First-principles data

formula, symmetry, theory, E_form [eV atom⁻¹]
LiFeCl₆, "P1̄, No. 2", PBEsol, -0.8